Simulation summary

compound & symmetry & method & result \\
\hline
Co$_{3}$NiGa$_{4}$ & P4/mmm & DFT (r2SCAN) & elastic constant (C11) 249 GPa; elastic constant (C12) 149 GPa; elastic constant (C13) 146 GPa; elastic constant (C33) 239 GPa; elastic constant (C44) 114 GPa; elastic constant (C66) 114 GPa \\
HfAgZn$_{4}$ & P4/mmm & DFT (r2SCAN) & elastic constant (C11) 143 GPa; elastic constant (C12) 97.4 GPa; elastic constant (C13) 89.9 GPa; elastic constant (C33) 138 GPa; elastic constant (C44) 78.1 GPa; elastic constant (C66) 70.9 GPa \\
Rb$_{2}$Pb$_{4}$O$_{7}$ & P-1 & DFT (r2SCAN) & elastic constant (C11) 124 GPa; elastic constant (C12) 21.4 GPa; elastic constant (C13) 18.7 GPa; elastic constant (C22) 70.9 GPa; elastic constant (C23) 26.9 GPa; elastic constant (C33) 48.1 GPa \\
C$_{5}$H$_{7}$N$_{3}$O$_{2}$ & P-1 & r2SCAN+rVV10 & elastic constant (C24) -2.3 GPa; elastic constant (C25) -0.7 GPa; elastic constant (C26) -1.1 GPa; elastic constant (C34) 12.8 GPa; elastic constant (C35) 10.3 GPa; elastic constant (C36) 2.9 GPa \\
Ca$_{2}$AuZn$_{3}$ & Cm & DFT (r2SCAN) & elastic constant (C11) 88.0 GPa; elastic constant (C12) 42.2 GPa; elastic constant (C13) 37.7 GPa; elastic constant (C22) 107 GPa; elastic constant (C23) 44.2 GPa; elastic constant (C33) 80.9 GPa \\
RhPtZn6 & Pmm2 & DFT (r2SCAN) & elastic constant (C11) 250 GPa; elastic constant (C12) 91.9 GPa; elastic constant (C13) 106 GPa; elastic constant (C22) 244 GPa; elastic constant (C23) 103 GPa; elastic constant (C33) 189 GPa \\
Ni$_{5}$In$_{3}$ & Cmmm & DFT (r2SCAN) & elastic constant (C44) 39.7 GPa; elastic constant (C55) 63.1 GPa; elastic constant (C66) 85.8 GPa \\
AgCrTeF$_{2}$ & P4/mmm & DFT (r2SCAN) & elastic constant (C11) 226 GPa; elastic constant (C12) 82.2 GPa; elastic constant (C13) 17.4 GPa; elastic constant (C33) 80.7 GPa; elastic constant (C44) 15.2 GPa; elastic constant (C66) 52.6 GPa \\
TaFeRh$_{2}$ & P4/mmm & DFT (r2SCAN) & elastic constant (C11) 329 GPa; elastic constant (C12) 181 GPa; elastic constant (C13) 198 GPa; elastic constant (C33) 385 GPa; elastic constant (C44) 135 GPa; elastic constant (C66) 142 GPa \\
Ca$_{2}$Sc$_{2}$CBi$_{2}$ & I4/mmm & DFT (r2SCAN) & elastic constant (C11) 144 GPa; elastic constant (C12) 37.1 GPa; elastic constant (C13) 19.9 GPa; elastic constant (C33) 110 GPa; elastic constant (C44) 25.9 GPa; elastic constant (C66) 65.4 GPa \\
L12 TiIr$_{3}$ & Pm-3m & DFT (r2SCAN) & elastic constant (C11) 475 GPa; elastic constant (C12) 243 GPa; elastic constant (C44) 250 GPa \\
Cu$_{3}$Al & Pm-3n & DFT (r2SCAN) & elastic constant (C11) 310 GPa; elastic constant (C12) 65.2 GPa; elastic constant (C44) 17.6 GPa \\
KLi$_{3}$GeO$_{4}$ & P-1 & DFT (r2SCAN) & elastic constant (C24) 8.4 GPa; elastic constant (C25) -1.9 GPa; elastic constant (C26) 4.8 GPa; elastic constant (C34) 5.1 GPa; elastic constant (C35) -0.6 GPa; elastic constant (C36) 1.2 GPa \\
Sc$_{3}$Zr$_{2}$In & Pmc2$_{1}$ & DFT (r2SCAN) & elastic constant (C44) 28.8 GPa; elastic constant (C55) 43.3 GPa; elastic constant (C66) 43.2 GPa \\
WMo2 & P-1 & DFT (r2SCAN) & elastic constant (C24) -0.2 GPa; elastic constant (C25) 0.0 GPa; elastic constant (C26) 23.9 GPa; elastic constant (C34) 0.3 GPa; elastic constant (C35) 0.0 GPa; elastic constant (C36) -23.6 GPa \\
Mg$_{2}$NiNb$_{2}$O$_{8}$ & C2/c & r2SCAN+U & elastic constant (C46) -0.1 GPa \\